Relaxed structures from a DFT study of the gas-phase ligand exchange ZrHCl3 + SiH4 → ZrH2Cl2 + SiH3Cl

They can include metastable forms and fragments. Learned potentials proposed many of the starting structures.

The products' complex (3 Cl, 5 H, 1 Si and 1 Zr atoms, singlet), relaxed in ωB97X-D3(BJ):
10
pbc="F F F"
Zr 1.29 1.1 0.049
Cl 0.816 1.325 2.325
Cl 3.577 1.239 -0.337
Cl -1.341 0.767 -0.535
H 0.755 2.549 -0.941
Si -1.482 -1.286 -0.079
H 1.048 -0.641 -0.526
H -0.967 -2.042 -1.232
H -2.938 -1.492 0.095
H -0.757 -1.519 1.181
